CsTe2O6 (space group Fd-3m), neutral O vacancy, 36-atom cell
functional: r²SCAN
average nearest-neighbor outward relaxation at the defect site: -0.047 angstrom
maximum displacement of a host atom from its unrelaxed position: 0.130 angstrom

Ac2MnNiO6 (space group C2/m), neutral Ni_Mn, 40-atom cell
functional: r²SCAN
average nearest-neighbor outward relaxation at the defect site: 0.011 angstrom
maximum displacement of a host atom from its unrelaxed position: 0.021 angstrom